Simulation summary

* HfWTi2O8 (Pmmm): DFT-PBE (remark: doubtful) average DOS within approximately ±0.4 eV of the Fermi level 0.449 states/eV per atom